rhombohedral magnesium aluminate (R3m, no. 160), -3.6% [11-20] uniaxial strain, lateral dimensions fixed by GGA-PBEsol → strain energy 14.35 meV per atom, applied uniaxial stress (σ > 0 for tension) -13.84 GPa
cubic magnesium tin oxide Mg6SnO8 (Fm-3m, no. 225), +0.75% isotropic strain within the (001) plane by GGA-PBEsol → strain energy 0.768 meV per atom, average in-plane normal stress (+ tensile, − compressive) 1.796 GPa
cubic Pt-Fe compound PtFe15 (Pm-3m, no. 221), uniaxially strained by -1% along [001] by MEAM (force field) → strain energy 0.620 meV per atom, applied uniaxial stress (σ > 0 for tension) -1.680 GPa
tetragonal digallium pentatelluride (I4/m, no. 87), +3% [100] uniaxial strain, lateral dimensions fixed by r²SCAN → strain energy 3.254 meV per atom, applied uniaxial stress (σ > 0 for tension) 1.111 GPa